Computed values

[DFT-PBEsol] Be₄ReGa (space group F-43m, cubic), germanium atom occupying a gallium lattice site (Ge_Ga), substituted fraction x = 1/8: N(E) within ~0.4 eV of EF = 0.444 states/eV per atom
[DFT-PBEsol] ZrSiS (100) (space group P4/nmm, tetragonal), 3.5 Å thick film: surface formation energy = 1.25 J m⁻²
[DFT-PBEsol] Mg₃P₂ (11-20) (space group P-3m1, trigonal), 12.4 Å thick film: ionization potential (IP) = 4.32 eV
[MACE-MPA-0 (machine-learned potential)] NbSSe (space group R3m, rhombohedral) (remark: doubtful: it includes the strain energy of another functional's geometry): formation energy = -0.94 eV per atom
[PBE+D4] rhombohedral Sb₂Se₃ (space group R-3m, rhombohedral), two-dimensional structure, 2-layer stack: cleavage energy Ecl = 0.40 J m⁻²
[r²SCAN+rVV10] CsBiF₆ (space group R-3, rhombohedral) (remark: doubtful: it includes the strain energy of another functional's geometry): formation energy = -2.42 eV per atom
[HSE06@PBE] ordered Si₀.₅Ge₀.₅ (space group Cmc2₁, orthorhombic), neutral germanium-on-silicon antisite defect (Ge_Si), biaxially strained by +2.4% in the (10-10) plane, cell of 32 atoms: calculated widest band gap in the vicinity of the Fermi level = 0.637 eV, calculated E_gap (HOMO-LUMO) = 0.637 eV; vs experiment: Si0.5Ge0.5 (alloy, amorphous): optical gap 1.45 eV (film, hydrogenated a-Si,Ge:H, about 50 at.% Ge, glow discharge, Tauc plot)
[DFT-PBEsol] ordered BeHf₀.₂₅Ti₀.₇₅Si (space group P2/m, monoclinic), neutral titanium monovacancy (V_Ti) (site 3 of 3), 24 atoms per supercell, pure elements as reference: defect formation enthalpy ΔHf = 3.66 eV
[DFT-r2SCAN] Co₂NiSi₆ (space group P-3m1, trigonal), arsenic atom occupying a silicon lattice site (As_Si) (next to 4 Co), 16.7% As-doped: N(E) within ~0.4 eV of EF = 0.174 states/eV per atom
[DFT-PBE] TiWAl₆ (010) (space group C2/m, monoclinic), 7.6 Å thick film: surface formation energy = 1.82 J m⁻²
[r²SCAN+D3(BJ)] Bi₃SbTe₆ (space group Cm, monoclinic): avg. interlayer spacing = 10.44 angstrom
[SevenNet-0 (machine-learned potential)] ordered PbTe₀.₅S₀.₂₅Se₀.₂₅ (space group Pmmm, orthorhombic): mean atomic volume = 32.2 Å3/atom